* GeSi7 [P2/c], substitutional P on the Ge site (P_Ge), 1 in 4: MACE-MPA-0 (machine-learned potential) substitution energy -0.08 eV
* BaCu2O4 [I41/a], S substituting for O, 1 in 16: SevenNet-0 (machine-learned potential) substitution energy 1.69 eV
* A15 Nb3Sn, substitutional Ta on the Nb site (Ta_Nb), 1 in 24: DFT (LDA) (remark: doubtful: it includes the strain energy of another functional's geometry) substitution energy 0.18 eV
* rock-salt GaN [Fm-3m], substitutional Pt on the Ga site (Pt_Ga), 1 in 27: DFT-PBEsol substitution energy 2.57 eV
* SrMgZn2F8 [Cmmm], substitutional Ga on the Zn site (Ga_Zn), 1 in 8: r2SCAN+rVV10 (remark: doubtful: it includes the strain energy of another functional's geometry) substitution energy 1.64 eV
* MgAl2O4 [I41/amd], Se substituting for Mg, 1 in 4: DFT-HSE06 (remark: doubtful: it includes the strain energy of another functional's geometry) substitution energy 8.55 eV
* CoNi3Ge2Si2 [Amm2], Pt substituting for Co, 1 in 4: DFT (LDA) (remark: doubtful: it includes the strain energy of another functional's geometry) substitution energy 0.02 eV
* fluorite-type CoSi2 [Fm-3m], substitutional Ni on the Si site (Ni_Si), 1 in 32: SevenNet-0 (machine-learned potential) substitution energy -0.35 eV
* 1T-TiS2, substitutional Zn on the Ti site (Zn_Ti), 1 in 9: r2SCAN+rVV10 substitution energy 4.92 eV
* epsilon-InSe [P-6m2], substitutional vanadium on the Se site (site 1 of 2), 1 in 16: DFT (LDA) (remark: doubtful: it includes the strain energy of another functional's geometry) substitution energy 4.06 eV
* D019 MoIr3, substitutional Co on the Ir site (Co_Ir), 1 in 18: DFT-HSE06 (remark: doubtful: it includes the strain energy of another functional's geometry) substitution energy 1.44 eV
* Al2CO [R-3m], substitutional Ge on the Al site (Ge_Al) (next to 6 C), 1 in 16: DFT-PBEsol substitution energy 3.49 eV
* Bi2Sb4Se3Te6 [P3m1], substitutional Ti on the Bi site (Ti_Bi) (next to 6 Te), 1 in 6: rVV10 substitution energy -0.71 eV
* TiMo2Al8 [Cm], substitutional Mg on the Ti site (Mg_Ti), 1 in 5: DFT-r2SCAN substitution energy 1.62 eV
* WTi3C4 [I4/mmm], substitutional vanadium on the W site, 1 in 4: DFT-HSE06 (remark: doubtful: it includes the strain energy of another functional's geometry) substitution energy -0.65 eV
* In3Ga4PAs6 [Cm], Zn substituting for Ga (site 3 of 4), 1 in 12: DFT-r2SCAN substitution energy 0.72 eV